Simulation summary

1. CdGeN$_{2}$ (R$\bar{3}$m), same cell size and shape as ZnGeN$_{2}$: PBE+rVV10L+U calculated band gap 1.40 eV
2. sphalerite ZnSe, -2.4% axial strain in the [001] direction: hybrid DFT (HSE06) calculated smallest direct gap 2.465 eV [measured: unstrained ZnSe (zincblende, F-43m): band gap = 2.7 eV (298 K)]
3. inverse perovskite Ba3PbO (Pm-3m): LAK formation energy -1.57 eV per atom
4. ScGaAl2N4 (P-42m), +3.6% biaxial strain in the (001) plane: DFT-PBEsol lowest optical phonon at the zone centre (negative if imaginary) 197.9 cm⁻¹